[HSE06 (relaxed in HSE06)] N occupying the oxygen site in amorphous 1:1:2 In-Ga-Zn oxide, O site, original bond lengths 1.83 Å (Ga) and 1.95, 1.97, 2.05 Å (Zn), Fermi energy at the CBM, relative to ½N₂ and ½O₂ (remark: a learned potential made the glass; not checked against measurements, and a related check on crystals missed; one site in one model): energy of formation for charge state +1 = 6.55 eV, energy of formation for charge state 0 = 4.98 eV, energy of formation for charge state -1 = 3.70 eV
[transition-state theory on ωB97M-V//r²SCAN+rVV10 with a CCSD(T) cluster correction] 2×1-reconstructed Si(001), otherwise H-terminated, reaction AsH3(g) → AsH2* + H* (dissociative adsorption; AsH2 goes to the Si atom and H to the Ge atom) at the two atoms of one dimer (bare Si and bare Ge), surface supercell of 2.36 nm² (remark: r2SCAN+rVV10 missed its lab check on barriers): base-10 logarithm of the per-site rate (s⁻¹, per free site) of barrier crossing from the gas at 1 Torr and 400 °C = 3.3, base-10 logarithm of the per-site rate (s⁻¹, per free site) of barrier crossing from the gas at 1 Torr and 600 °C = 3.1, base-10 logarithm of the per-site rate (s⁻¹, per free site) of barrier crossing from the gas at 1 Torr and 800 °C = 3.1, base-10 logarithm of the per-site rate (s⁻¹, per free site) of barrier crossing from the gas at 1 Torr and 1000 °C = 3.1, log10[k(400 °C)/s⁻¹], starting from the adsorbed state = 7.7, log10[k(600 °C)/s⁻¹], starting from the adsorbed state = 8.8
[optB88-vdW//rev-vdW-DF2] *IrF₆ + *H → *IrF₅ + *HF on Ir(111) (remark: this method puts whole depositions too far uphill): reaction energy relative to isolated adsorbed species, without coadsorbate interactions = -0.56 eV
[one-shot HSE06 on r²SCAN+rVV10 orbitals and geometries] a free-standing (001) film of 6 cation layers cut from anatase (I41/amd) TiO2, at +2% biaxial strain, bare (remark: not checked against measurements; the k-mesh can miss a band edge): IP (average of both sides) = 7.35 eV
[r²SCAN on HSE06 geometries] bixbyite In₂O₃ (space group Ia3̄, no. 206), Cu(In), charge +1, spin 3/2, on the In site with 6 O at a mean 2.18 Å, about C1 symmetry, nucleus: O with 1 Cu at 2.01 Å and 3 In at 2.17 to 2.23 Å, 2.01 Å from the atom with the most spin, mean of 2 alike (remark: the ground state is unsure; in a test radical the isotropic part was over 25% off the all-electron value): ¹⁷O hyperfine coupling (A_xx + A_yy + A_zz)/3 = -18.4 MHz, ¹⁷O dipolar hyperfine coupling T (A∥ = a_iso + 2T) = -9.63 MHz
[BEEF-vdW on rescaled rev-vdW-DF2 geometries] substitutional Ni at the Al site 2.2 Å below the Al/Rh-terminated RhAl(110) surface (remark: the same calculation in rev-vdW-DF2 missed its lab check on pure metals): substitution energy E_sub (Ni from FM bulk Ni, Al to bulk Al) = 2.18 eV, segregation energy E_seg with respect to the same type of site at a depth of 4.3 Å (negative if this site is favoured) = 0.10 eV
[GGA-PBEsol] indium-doped wurtzite GaN (8.33% of cation sites), (0001) thin film under 0% biaxial strain, one quasirandom Ga₄₄In₄N₄₈ supercell (remark: the same calculation in r2SCAN+rVV10 missed its lab check): ordinary component of the high-frequency dielectric tensor, E ⊥ c = 6.06, optical dielectric constant along the c-axis = 6.25
[r²SCAN + SOC + Boltzmann transport with a constant relaxation time] La-Cu-Pb compound LaCuPb (space group P6₃/mmc, no. 194), cell and coordinates from the r²SCAN meta-GGA (remark: the same calculation in r2SCAN missed its lab check on Hall coefficients for a constant mean free path; the mean Hall coefficient's sign depends on the scattering that is assumed; so anisotropic that a polycrystal's value can lie far from the mean): ordinary low-field Hall coefficient R_H for B ∥ a at 295 K (negative for electrons) = 14.5 ×10⁻¹⁰ m³/C, ordinary weak-field Hall coefficient at 295 K with the field along the c axis (negative for electron-like carriers) = 9.94 ×10⁻¹⁰ m³/C, low-field ordinary Hall constant at 295 K, averaged over field directions (positive if hole-like) = 13.0 ×10⁻¹⁰ m³/C